Computed values

Formula & Space group & Theory & Volume [Å³/atom] \\
\hline
MgGeAs2 & P-4m2 & DFT (r2SCAN) & 24.6 \\